WReO6 (P4/mmm), Nb substituting for Re, 1 in 4 by PBE -> electronic density of states near the Fermi level (within about 0.4 eV) 0.122 states/eV per atom
cubic Fe₆AlInC₂ (Fm3̄m, #225) by AM05 -> electronic density of states near the Fermi level (within about 0.4 eV) 1.001 states/eV per atom, spin polarization ratio near the Fermi energy -42.94 %, largest on-site spin moment 1.096 μ_B
rhombohedral GeCSi₆ (R3, #146), point defect Ga_Ge, 1 out of 4 by GFN1-xTB (tight binding) -> electronic density of states near the Fermi level (within about 0.4 eV) 0.303 states/eV per atom
trigonal Sn₃Ge₅CSi₃ (P3m1, #156) by r²SCAN+rVV10 -> electronic density of states near the Fermi level (within about 0.4 eV) 0.073 states/eV per atom